Formula  System  Theory  ²⁷Al quadrupolar coupling constant [MHz]  Site spin magnetisation (Voronoi-cell integration) [electrons]
aluminum nitride (AlN)  Y–Mg defect pair (Y<sub>Al</sub>–Mg<sub>Al</sub>), charge +1, spin 1, about C1 symmetry, nucleus: Al with 4 N at 1.86 to 1.90 Å, 3.31 Å from the atom with the most spin  DD-PBE0 on HSE06 geometries  5.16  -0.006